Computed values

[PBEsol] stolzite (O₄PbW), Cl_O, substitution level 1/16: ΔE_sub = 3.04 eV
[revPBE] AsGaInP(11-20) surface (R3m), 8.3 Å thick film: ionization potential (IP) = 5.07 eV
[PBEsol] AsIn₂P (P3m1): C44 = 22.90 GPa, Poisson's ratio (Hill) = 0.296, speed of sound (longitudinal, polycrystalline) = 4.318 km/s, isotropic aggregate V_S = 2.323 km/s, elastic-constant Debye temperature T_D = 258.3 K
[PBE] HfSTe, vanadium dopant on a Hf site in a sheet, biaxial strain ε_∥ = +2%, V doping level 14.3% (remark: doubtful): work function φ = 5.11 eV
[PBEsol] GeSi5N8 (Pm), neutral N vacancy (site 5 of 8), 28-atom cell: avg. 1NN radial relaxation around the defect (+ outward, − inward) = -0.092 Å, largest displacement of a host atom = 0.194 Å
[PBE+D3(BJ)] Sb₄Se₃Te₃ (C2/m): lattice parameter along the a axis = 19.88 Å, lattice constant b = 4.143 Å, lattice parameter c = 7.134 Å, mass density = 6.288 g/cm^3, mean nearest-neighbour distance = 2.882 Å, β angle of the conventional unit cell = 95.85 degrees
[PBE0@PBE] AlCl₃ (C2/m), 2D form, number of layers: 2: ionization potential (IP) = 9.21 eV
[LDA] Bi₂Na₂S₃Se (Imm2): formation energy per atom = -0.79 eV/atom
[rSCAN] HfO₄Ti (Cm), N_O (next to 1 Hf and 2 Ti), 12.5% N doping: net spin magnetization integrated over the cell = 1 μ_B, highest spin moment of any atom = 0.572 μ_B
[r²SCAN+D3(BJ)] MoNbSe₈W₂ (P-6m2), neutral Se_W, simulation box of 36 atoms: mean density of states in a window of roughly ±0.4 eV centred on E_F = 0.281 states/eV per atom
[PBE] Al2GaPAs2 (Imm2), (100) surface, 5.9 Å film: calculated lowest direct bandgap = 0.605 eV
[rev-vdW-DF2] MoSeTe (P6₃mc), 2D form, number of layers: 2 (remark: doubtful): electron affinity χ = 3.68 eV
[PBE] LiInO2 (I41/amd), neutral Li vacancy, under +1.2% of biaxial strain in the (001) plane, 32-atom cell: net spin magnetization integrated over the cell = 1 μ_B, highest spin moment of any atom = 0.161 μ_B
[r²SCAN+rVV10] β-Cl₃Ti (remark: doubtful): mean density of states in a window of roughly ±0.4 eV centred on E_F = 0.405 states/eV per atom
[LDA] Sb₂Te₃ (R-3m), 2D form, number of layers: 1: ionization potential (IP) = 5.11 eV
[LDA] S₃SeTaW (P3m1), Te_Se (next to 3 W), substitution level 1/6: mean density of states in a window of roughly ±0.4 eV centred on E_F = 0.343 states/eV per atom
[LDA] B₄N₃P(010) surface (Cm), 5.4 Å thick film: electron affinity χ = 3.41 eV
[PBE] O₄SiSn(010) surface (Cmmm), 6.4 Å thick film: ionization potential (IP) = 7.47 eV
[r2SCAN] alpha-Hf(10-10) surface, 11.1 Å thick film: mean density of states in a window of roughly ±0.2 eV centred on E_F = 1.278 states/eV per atom
[PBEsol] γ-AlTi: mean density of states in a window of roughly ±0.4 eV centred on E_F = 0.878 states/eV per atom, Drude ħω_p (rms average over x, y and z) = 4.847 eV, in-plane Drude plasma frequency = 5.029 eV, ħω_p,c = 4.461 eV, direction-averaged ρλ = 8.782 10⁻¹⁶ Ω m², basal-plane ρλ = 8.097 10⁻¹⁶ Ω m²
[r²SCAN+D3(BJ)] InAgTe2 (P-421m), (100) surface, 3.7 Å film: calculated energy gap = 0.76 eV; vs measured: bulk InAgTe2 (chalcopyrite, I-42d): band gap 0.96 eV
[MACE-MPA-0 (machine-learned potential)] Ba4Zn3CdO4Se4 (Pm): formation energy per atom = -1.67 eV/atom
[PBE] Ag5In3 (P-3m1): mean density of states in a window of roughly ±0.4 eV centred on E_F = 0.325 states/eV per atom
[PBE+D3(BJ)] PtS₂Se₂Sn (C2/m), 2D form, number of layers: 2: ionization potential (IP) = 5.32 eV